Computed values

MoP (P-6m2, no. 187), (11-20) surface plane, 6.5 Å film by GGA-PBE -> density of states within about 0.2 eV of the Fermi energy 0.789 states/eV per atom